Simulation summary

At the PBE0 level, ordered Mg0.75Zn0.25SiO3 in C2 (remark: doubtful: it includes the strain energy of another functional's geometry) shows an energy of mixing from ZnSiO3 and MgSiO3 in the Ibam structure of -2.071 meV/atom.